Relaxed structures from a DFT study of Li on Ga's site at the threading screw (c-type) dislocation in GaN (P63mc)

They can include metastable forms and reference structures, such as a clean host or a free molecule. Learned potentials proposed many of the starting structures, and made any amorphous part.

The defect in the dipole's cell (Ga335LiN336, charge -1, net moment 1 μB), relaxed in r2SCAN:
672
Lattice="17.5781 -19.2567 2.5678 20.6375 19.2567 -2.5087 0 0 10.3674" pbc="T T T"
N 15.383 13.296 -1.374
N 16.967 10.533 -1.33
N 23.312 10.562 -1.306
N 24.893 13.33 -1.291
N 20.138 10.552 -1.24
N 18.544 13.313 -1.176
N 21.719 13.324 -1.155
N 23.288 16.094 -0.984
Ga 13.751 8.7 -0.909
Ga 26.523 8.725 -0.901
N 20.111 16.084 -0.934
Ga 15.346 11.453 -0.787
Ga 15.348 5.95 -0.656
Ga 24.93 5.98 -0.699
Ga 16.943 8.703 -0.678
Ga 23.332 8.725 -0.675
Ga 24.925 11.475 -0.736
Ga 20.138 8.716 -0.599
Ga 18.535 11.461 -0.61
Ga 21.73 11.47 -0.595
Ga 16.931 14.211 -0.554
Ga 18.547 5.962 -0.512
Ga 21.741 5.973 -0.523
Ga 23.317 14.222 -0.505
Ga 23.345 3.233 -0.367
Ga 20.122 14.214 -0.449
Ga 16.961 3.212 -0.329
Ga 20.157 3.221 -0.288
N 4.245 3.24 -0.244
Ga 18.506 16.958 -0.223
Ga 21.695 16.965 -0.215
Ga 12.2 0.462 0.021
Ga 15.392 0.467 -0.01
Ga 18.584 0.469 -0.002
Ga 21.771 0.479 -0.003
N 32.829 3.25 0.004
N 7.493 3.229 0.064
N 9.263 0.388 0.237
Ga 2.626 2.288 0.239
Ga 23.404 -2.261 0.373
Ga 5.824 2.286 0.359
Ga 34.449 2.27 0.393
N 28.276 -3.189 0.52
Ga 13.829 -2.282 0.48
N 9.051 5.949 0.508
N 31.23 5.973 0.461
Ga 26.603 -2.238 0.606
Ga 31.272 2.249 0.624
N 29.588 3.222 0.598
N 10.62 8.703 0.704
N 29.654 8.734 0.723
Ga 24.99 -5.01 0.787
N 8.948 -3.144 0.776
N 10.739 3.214 0.812
Ga 32.871 5.022 0.846
N 7.429 -5.924 0.917
Ga 12.244 -5.023 0.906
Ga 10.634 -2.243 0.938
Ga 9.049 2.386 0.876
Ga 7.391 5.032 0.878
N 28.065 5.968 0.904
N 12.222 5.944 0.977
N 13.793 8.697 1.048
Ga 10.65 -7.771 1.135
Ga 26.569 -7.782 1.09
N 26.485 8.733 1.055
Ga 28.152 -5.007 1.205
N 31.384 -3.177 1.171
Ga 8.985 7.78 1.157
N 15.39 11.441 1.167
N 24.898 11.497 1.22
N 5.811 -3.163 1.318
N 26.515 3.159 1.292
Ga 29.712 5.013 1.287
N 15.374 5.92 1.301
N 24.909 5.95 1.256
N 16.965 8.687 1.276
N 23.316 8.72 1.279
N 18.552 11.466 1.344
Ga 9.062 -4.984 1.36
N 13.803 3.137 1.44
Ga 10.582 5.025 1.396
N 18.556 5.932 1.444
N 21.735 5.946 1.432
N 20.14 8.707 1.355
N 21.724 11.481 1.359
N 16.972 14.227 1.401
N 23.305 14.253 1.45
Ga 7.477 -7.772 1.492
Ga 29.74 -7.789 1.46
N 34.516 -3.174 1.542
Ga 12.164 7.788 1.544
Ga 28.114 7.798 1.528
N 20.134 14.237 1.505
Ga 29.733 -2.292 1.636
N 28.327 0.306 1.597
N 16.977 3.165 1.628
N 23.345 3.177 1.59
Ga 31.332 -5.039 1.701
N 7.161 -0.369 1.668
N 20.162 3.177 1.669
Ga 13.755 10.538 1.659
Ga 26.521 10.563 1.708
N 18.539 16.994 1.732
N 21.706 17.002 1.74
Ga 5.873 -5.031 1.784
N 4.16 -0.39 1.812
Ga 28.163 2.258 1.763
Ga 26.541 5.039 1.781
Ga 15.348 7.784 1.845
Ga 24.934 7.803 1.833
Ga 7.393 -2.252 1.891
N 1.018 -0.409 1.865
N 32.898 -0.392 1.898
N 36.063 -0.411 1.939
N 15.419 0.395 1.947
N 25.002 0.399 1.913
Ga 13.753 5.028 1.871
Ga 16.949 10.529 1.901
Ga 23.333 10.558 1.923
Ga 15.363 13.26 1.859
Ga 24.925 13.318 1.936
N 29.604 -0.339 1.969
N 12.254 0.291 1.977
N 18.597 0.417 1.954
N 21.789 0.421 1.955
Ga 18.546 7.791 1.997
Ga 21.741 7.802 1.994
Ga 20.138 10.548 1.991
Ga 12.232 2.221 2.056
Ga 16.954 5.041 2.096
Ga 23.347 5.052 2.063
Ga 18.536 13.291 2.054
Ga 21.728 13.303 2.074
Ga 4.243 -2.279 2.193
Ga 32.898 -2.297 2.18
Ga 24.962 2.3 2.241
N 2.615 2.351 2.196
Ga 20.152 5.049 2.154
Ga 23.314 16.058 2.243
N 15.397 -16.025 2.314
N 18.607 -16.023 2.258
N 17.02 -2.336 2.275
N 20.214 -2.327 2.255
N 23.419 -2.327 2.332
Ga 8.804 0.345 2.313
Ga 15.386 2.288 2.316
N 5.802 2.38 2.309
Ga 20.116 16.045 2.295
N 13.839 -2.36 2.432
Ga 18.573 2.299 2.39
Ga 21.766 2.305 2.378
N 34.434 2.335 2.357
N 17 -13.288 2.506
N 20.209 -13.285 2.515
N 18.615 -5.07 2.483
N 21.814 -5.064 2.532
N 18.607 -10.548 2.608
N 17.011 -7.812 2.629
N 20.213 -7.807 2.618
N 15.42 -5.079 2.582
N 26.657 -2.358 2.588
Ga 2.593 0.461 2.597
Ga 5.713 0.474 2.59
N 31.216 2.415 2.618
N 13.792 -13.281 2.651
N 23.423 -13.29 2.697
N 15.403 -10.55 2.682
N 21.814 -10.546 2.688
N 25.013 -5.054 2.742
Ga 17.014 -0.452 2.696
Ga 20.197 -0.445 2.692
Ga 23.394 -0.434 2.708
Ga 26.611 -0.443 2.707
Ga 34.47 0.434 2.718
Ga 31.358 0.523 2.65
Ga 37.644 0.451 2.68
Ga 17.007 -16.974 2.811
N 13.812 -7.814 2.792
N 23.414 -7.801 2.759
Ga 13.85 -0.458 2.752
N 8.963 2.271 2.833
N 7.421 5.06 2.832
N 32.843 5.07 2.804
N 25.016 -10.551 2.923
N 12.199 -10.534 2.904
N 12.232 -5.089 2.858
N 10.68 -2.42 2.898
N 26.603 -7.8 3.046
Ga 18.622 -3.2 2.974
Ga 21.812 -3.188 3.008
Ga 4.196 3.212 2.982
Ga 15.411 -14.228 3.126
Ga 18.602 -14.223 3.064
N 10.608 -7.769 3.093
Ga 15.447 -3.209 3.064
Ga 10.718 -0.533 3.108
N 9.031 7.767 3.115
Ga 21.79 -14.221 3.152
Ga 17.013 -11.473 3.238
Ga 20.2 -11.466 3.243
Ga 17.03 -5.96 3.202
Ga 20.212 -5.95 3.181
N 28.205 -5.067 3.165
Ga 25.012 -3.165 3.183
Ga 32.849 3.183 3.233
N 29.634 5.028 3.25
Ga 15.43 -8.721 3.34
Ga 18.614 -8.713 3.257
Ga 21.798 -8.706 3.326
Ga 23.396 -5.94 3.313
N 9.009 -4.99 3.322
Ga 7.374 3.18 3.276
Ga 13.825 -11.471 3.384
Ga 23.383 -11.467 3.408
N 7.431 -7.752 3.45
N 29.786 -7.801 3.417
Ga 13.854 -5.974 3.381
Ga 12.303 -3.239 3.363
N 10.627 4.972 3.358
Ga 24.976 -8.71 3.545
N 29.926 -2.485 3.549
N 12.204 7.754 3.502
N 28.068 7.794 3.485
Ga 12.237 -8.706 3.565
Ga 26.561 -5.95 3.62
N 13.788 10.531 3.615
Ga 10.648 -11.47 3.67
Ga 10.654 -5.934 3.723
N 31.414 -5.087 3.654
N 5.842 -4.979 3.743
N 27.954 2.255 3.716
N 26.461 5.043 3.735
Ga 8.978 5.927 3.732
Ga 31.285 5.938 3.685
N 26.486 10.565 3.664
Ga 28.189 -3.241 3.755
Ga 29.65 3.186 3.837
N 13.797 4.987 3.829
N 15.376 7.765 3.8
N 24.895 7.803 3.787
N 15.371 13.307 3.812
Ga 9.062 -8.697 3.893
Ga 28.151 -8.712 3.881
N 7.426 -2.171 3.85
N 21.725 7.796 3.947
Ga 10.573 8.703 3.931
N 16.963 10.538 3.855
N 20.135 10.555 3.945
N 23.311 10.564 3.878
N 24.892 13.33 3.893
Ga 9.077 -3.165 3.981
N 12.242 2.179 4.001
Ga 10.566 3.139 4.004
N 23.306 5.038 4.017
N 18.552 7.781 3.95
Ga 29.702 8.715 3.95
N 18.537 13.32 4.009
N 21.715 13.327 4.029
Ga 29.749 -5.967 4.055
Ga 7.475 -5.931 4.144
N 32.975 -2.27 4.132
N 4.249 -2.232 4.149
N 16.968 5.013 4.05
N 20.141 5.027 4.107
Ga 28.112 5.961 4.13
Ga 29.751 -0.685 4.179
N 24.872 2.275 4.193
Ga 12.155 5.934 4.204
N 23.284 16.095 4.2
N 15.385 2.248 4.27
N 18.561 2.265 4.344
N 21.729 2.274 4.332
Ga 13.75 8.704 4.275
Ga 26.523 8.724 4.283
N 20.103 16.089 4.251
Ga 15.342 11.462 4.398
Ga 24.924 11.475 4.448
Ga 31.386 -3.307 4.451
Ga 5.891 -3.176 4.542
N 5.844 0.535 4.523
Ga 26.51 3.249 4.514
Ga 15.346 5.952 4.528
Ga 24.926 5.983 4.484
Ga 16.941 8.707 4.505
Ga 23.331 8.726 4.509
N 20.159 -0.483 4.647
N 31.322 0.421 4.604
N 2.636 0.501 4.551
N 37.66 0.489 4.635
Ga 20.136 8.719 4.585
Ga 18.531 11.466 4.574
Ga 21.728 11.472 4.589
Ga 16.921 14.223 4.63
N 13.778 -0.507 4.708
N 16.98 -0.49 4.651
N 23.309 -0.482 4.661
N 26.376 -0.5 4.665
N 34.477 0.474 4.673
Ga 13.745 3.201 4.662
Ga 18.544 5.964 4.672
Ga 21.737 5.976 4.66
Ga 20.117 14.218 4.735
Ga 23.315 14.223 4.679
N 16.999 -16.918 4.769
Ga 34.509 -3.223 4.772
Ga 27.973 0.521 4.838
Ga 23.333 3.239 4.815
N 18.601 -3.227 4.929
Ga 7.502 -0.403 4.906
N 4.243 3.239 4.94
Ga 16.957 3.214 4.854
Ga 20.15 3.224 4.896
N 18.601 -14.176 5.019
N 15.395 -3.231 5.021
N 21.805 -3.224 4.965
Ga 4.249 -0.449 5.046
Ga 18.495 16.965 4.964
Ga 21.69 16.967 4.97
N 15.4 -14.183 5.083
N 21.799 -14.167 5.106
N 20.214 -5.964 5.136
N 25.012 -3.223 5.142
Ga 1.043 -0.46 5.094
Ga 32.863 -0.501 5.132
N 10.464 -0.405 5.09
Ga 24.881 0.509 5.146
N 17.004 -11.444 5.192
N 20.207 -11.439 5.197
N 18.61 -8.704 5.211
N 17.007 -5.967 5.157
Ga 36.068 -0.474 5.172
Ga 12.198 0.463 5.205
Ga 15.388 0.468 5.174
Ga 18.573 0.47 5.182
Ga 21.743 0.482 5.183
N 7.492 3.229 5.248
N 32.782 3.187 5.196
N 13.802 -11.446 5.34
N 15.404 -8.706 5.294
N 21.816 -8.705 5.28
N 13.797 -5.962 5.338
N 23.421 -5.965 5.269
N 12.168 -3.204 5.327
N 23.411 -11.449 5.362
N 9.261 0.388 5.421
Ga 2.624 2.288 5.423
Ga 15.401 -16.065 5.539
Ga 18.592 -16.052 5.486
N 12.198 -8.701 5.522
N 25.017 -8.717 5.502
Ga 17.011 -2.283 5.504
Ga 20.199 -2.278 5.483
Ga 5.823 2.287 5.543
N 10.606 -11.462 5.627
N 26.622 -5.955 5.578
Ga 23.386 -2.264 5.556
Ga 34.438 2.256 5.579
N 31.226 5.962 5.642
Ga 17.004 -13.306 5.734
Ga 20.189 -13.297 5.744
N 10.59 -5.933 5.683
Ga 18.613 -5.035 5.712
N 28.243 -3.164 5.696
Ga 13.827 -2.283 5.664
N 9.051 5.95 5.692
Ga 18.604 -10.546 5.838
N 28.198 -8.726 5.838
Ga 20.205 -7.787 5.847
Ga 15.427 -5.038 5.812
Ga 21.801 -5.028 5.761
Ga 26.559 -2.24 5.797
N 29.585 3.189 5.787
Ga 13.822 -13.309 5.88
Ga 23.374 -13.301 5.923
Ga 15.419 -10.551 5.913
Ga 21.791 -10.542 5.917
N 9.019 -8.698 5.85
Ga 17.018 -7.793 5.86
Ga 31.234 2.151 5.858
N 10.619 8.706 5.888
N 29.655 8.73 5.907
Ga 13.832 -7.793 6.022
Ga 23.392 -7.784 5.988
N 29.786 -5.949 6.011
Ga 24.982 -5.014 5.971
N 8.947 -3.144 5.96
N 10.738 3.214 5.996
Ga 32.854 4.99 6.027
Ga 12.235 -10.549 6.131
N 7.428 -5.924 6.101
Ga 12.243 -5.023 6.09
Ga 10.633 -2.243 6.122
Ga 9.048 2.386 6.06
Ga 7.391 5.032 6.062
N 28.065 5.96 6.085
Ga 24.979 -10.551 6.15
N 12.222 5.946 6.161
N 13.792 8.7 6.231
N 26.486 8.731 6.238
Ga 10.649 -7.772 6.32
Ga 26.569 -7.776 6.274
Ga 8.985 7.781 6.34
Ga 28.151 -4.977 6.397
N 31.363 -3.156 6.376
N 24.903 5.958 6.44
N 15.388 11.449 6.351
N 24.898 11.497 6.404
Ga 9.061 -4.985 6.544
N 5.809 -3.163 6.502
N 26.489 3.18 6.471
Ga 29.713 5 6.465
N 15.373 5.922 6.485
N 16.964 8.691 6.46
N 20.138 8.709 6.539
N 23.314 8.723 6.463
N 18.55 11.47 6.528
N 21.723 11.482 6.542
Ga 29.737 -7.78 6.644
N 13.802 3.138 6.623
Ga 10.582 5.025 6.579
N 18.554 5.934 6.627
N 21.732 5.948 6.616
N 16.969 14.237 6.584
N 23.305 14.253 6.633
Ga 7.476 -7.772 6.676
N 34.499 -3.157 6.729
Ga 12.163 7.79 6.727
Ga 28.116 7.793 6.71
N 20.133 14.239 6.688
Ga 29.743 -2.142 6.825
N 28.232 0.358 6.824
N 16.976 3.166 6.812
N 23.337 3.182 6.773
Ga 13.754 10.544 6.841
Ga 31.317 -5.018 6.896
N 7.159 -0.369 6.852
Ga 28.134 2.293 6.944
N 20.158 3.178 6.852
Ga 26.522 10.562 6.892
N 18.537 16.997 6.917
N 21.707 17.002 6.924
Ga 5.872 -5.031 6.968
N 1.006 -0.406 7.049
N 4.156 -0.389 6.997
N 29.569 -0.206 6.967
Ga 26.533 5.05 6.966
Ga 15.347 7.786 7.028
Ga 24.932 7.808 7.017
Ga 15.358 13.273 7.04
Ga 7.392 -2.252 7.075
N 36.03 -0.404 7.128
N 32.768 -0.346 7.109
N 15.417 0.395 7.131
N 18.594 0.418 7.139
N 21.782 0.423 7.142
N 24.984 0.412 7.109
Ga 13.753 5.029 7.055
Ga 16.946 10.533 7.084
Ga 23.332 10.559 7.107
Ga 24.925 13.318 7.12
N 12.253 0.291 7.161
Ga 12.231 2.221 7.24
Ga 23.344 5.056 7.247
Ga 18.545 7.792 7.181
Ga 21.74 7.804 7.177
Ga 20.136 10.55 7.174
Ga 18.532 13.296 7.236
Ga 16.953 5.042 7.28
Ga 20.15 5.05 7.338
Ga 21.727 13.304 7.257
N 18.602 -16.025 7.442
Ga 4.24 -2.279 7.377
N 20.21 -2.327 7.439
Ga 32.874 -2.261 7.373
Ga 24.953 2.311 7.428
N 2.612 2.352 7.379
Ga 23.314 16.058 7.426
N 15.385 -16.034 7.497
N 17.018 -2.336 7.459
N 23.411 -2.324 7.515
Ga 8.803 0.344 7.497
Ga 15.385 2.289 7.5
N 34.424 2.345 7.536
N 5.8 2.38 7.492
Ga 20.115 16.046 7.477
N 13.838 -2.36 7.616
Ga 18.571 2.3 7.574
Ga 21.762 2.307 7.562
N 16.994 -13.293 7.69
N 20.207 -13.286 7.699
N 18.614 -5.071 7.667
N 21.812 -5.064 7.716
N 13.779 -13.301 7.837
N 18.605 -10.55 7.792
N 17.009 -7.814 7.813
N 20.212 -7.808 7.802
N 15.419 -5.08 7.766
N 26.632 -2.341 7.769
Ga 2.587 0.461 7.781
Ga 5.71 0.474 7.773
N 31.188 2.388 7.839
N 23.422 -13.29 7.881
N 15.398 -10.557 7.867
N 21.813 -10.547 7.872
N 23.413 -7.801 7.943
N 25.008 -5.05 7.927
Ga 13.849 -0.458 7.936
Ga 17.012 -0.452 7.88
Ga 20.194 -0.445 7.878
Ga 23.391 -0.432 7.894
Ga 26.615 -0.431 7.886
Ga 34.402 0.442 7.886
Ga 37.625 0.452 7.863
Ga 17.001 -16.976 7.995
N 13.811 -7.816 7.976
N 12.232 -5.09 8.042
N 8.962 2.271 8.016
N 7.42 5.06 8.016
N 32.836 5.066 7.98
N 12.197 -10.54 8.087
N 25.016 -10.55 8.107
N 10.679 -2.42 8.082
Ga 31.092 0.471 8.052
Ga 18.599 -14.224 8.248
N 26.603 -7.793 8.231
Ga 15.446 -3.21 8.248
Ga 18.62 -3.201 8.158
Ga 21.81 -3.188 8.192
Ga 4.195 3.211 8.165
Ga 15.406 -14.235 8.312
Ga 21.789 -14.22 8.336
N 10.608 -7.771 8.277
Ga 10.717 -0.534 8.291
N 9.031 7.766 8.298
Ga 17.01 -11.476 8.422
Ga 20.199 -11.467 8.427
Ga 18.613 -8.714 8.441
Ga 17.028 -5.962 8.386
Ga 20.211 -5.951 8.365
N 28.201 -5.041 8.355
Ga 25.011 -3.161 8.367
Ga 32.834 3.171 8.411
N 29.636 5.05 8.425
Ga 15.427 -8.725 8.524
Ga 21.798 -8.706 8.509
Ga 23.395 -5.939 8.496
N 9.009 -4.991 8.506
Ga 12.303 -3.24 8.547
Ga 7.374 3.179 8.46
N 10.627 4.971 8.541
Ga 13.819 -11.482 8.568
Ga 23.383 -11.466 8.591
N 7.432 -7.754 8.633
N 29.784 -7.792 8.601
Ga 13.853 -5.976 8.565
Ga 12.237 -8.71 8.749
Ga 24.978 -8.707 8.728
N 29.903 -2.355 8.724
N 12.205 7.752 8.686
N 28.068 7.798 8.668
Ga 26.565 -5.937 8.799
N 31.409 -5.07 8.842
N 13.792 10.526 8.798
N 26.487 10.566 8.848
Ga 10.647 -11.477 8.853
Ga 10.654 -5.935 8.907
N 5.842 -4.98 8.926
Ga 28.247 -3.185 8.912
N 27.984 2.281 8.893
N 26.467 5.041 8.922
Ga 8.978 5.926 8.916
Ga 31.289 5.945 8.869
N 7.426 -2.172 9.034
Ga 29.664 3.216 9.012
N 13.798 4.986 9.013
N 15.378 7.763 8.984
N 24.897 7.802 8.972
Ga 9.062 -8.699 9.077
Ga 28.151 -8.708 9.063
N 18.555 7.778 9.134
N 21.727 7.793 9.131
Ga 10.573 8.701 9.115
Ga 29.702 8.717 9.133
Ga 29.743 -5.953 9.234
Ga 9.077 -3.166 9.164
N 12.244 2.178 9.185
Ga 10.566 3.139 9.188
N 16.97 5.011 9.234
N 23.311 5.034 9.201
Ga 7.476 -5.932 9.327
N 4.25 -2.233 9.332
N 32.969 -2.238 9.323
N 20.144 5.025 9.291
Ga 28.114 5.967 9.316
N 24.892 2.276 9.38
Ga 12.155 5.933 9.388
N 15.387 2.247 9.454
N 18.566 2.264 9.528
N 21.739 2.272 9.516
Ga 31.336 -3.258 9.578
Ga 5.891 -3.176 9.726
N 2.639 0.501 9.733
N 5.845 0.534 9.706
Ga 26.528 3.246 9.706
N 16.986 -0.489 9.835
N 20.178 -0.481 9.833
N 23.357 -0.477 9.849
N 34.501 0.499 9.84
N 37.668 0.493 9.817
Ga 13.747 3.2 9.846
N 13.781 -0.507 9.892
N 26.515 -0.467 9.858
Ga 28.161 0.531 9.921
N 16.993 -16.917 9.952
Ga 34.497 -3.211 9.952
Li 30.083 -0.86 9.984
N 31.329 0.547 9.971
N 18.607 -3.225 10.113
N 21.818 -3.219 10.15
Ga 7.503 -0.403 10.089
N 18.599 -14.176 10.203
N 15.398 -3.23 10.205
Ga 4.251 -0.449 10.229
N 15.398 -14.184 10.267
N 21.798 -14.167 10.29
N 17.008 -5.966 10.34
N 20.217 -5.962 10.32
N 25.041 -3.21 10.331
Ga 1.047 -0.46 10.275
Ga 36.073 -0.467 10.345
N 10.466 -0.404 10.273
Ga 32.881 -0.449 10.296
Ga 24.954 0.502 10.314
N 17.004 -11.444 10.375
N 20.207 -11.439 10.38
N 18.611 -8.704 10.394
N 13.801 -11.447 10.522
N 23.41 -11.449 10.546
N 15.405 -8.706 10.478
N 21.817 -8.703 10.464
N 13.798 -5.961 10.522
N 23.426 -5.96 10.454
N 12.17 -3.204 10.51
Ga 15.393 -16.067 10.724
Ga 18.588 -16.053 10.669
N 12.2 -8.699 10.705
N 25.017 -8.718 10.685
Ga 17.015 -2.283 10.688
Ga 20.207 -2.278 10.666
N 10.609 -11.458 10.81
N 26.624 -5.961 10.76
Ga 17.002 -13.307 10.918
Ga 20.188 -13.297 10.927
N 10.591 -5.933 10.867
Ga 18.615 -5.034 10.896
Ga 21.805 -5.025 10.945
Ga 18.604 -10.546 11.021
N 9.02 -8.697 11.034
N 28.199 -8.729 11.021
Ga 17.018 -7.792 11.043
Ga 20.206 -7.786 11.031
Ga 15.429 -5.038 10.996
Ga 13.817 -13.314 11.06
Ga 23.374 -13.302 11.106
Ga 15.418 -10.552 11.095
Ga 21.792 -10.542 11.1
Ga 13.833 -7.792 11.206
Ga 23.393 -7.782 11.172
N 29.795 -5.961 11.193
Ga 24.978 -10.552 11.334
Ga 12.237 -10.547 11.314
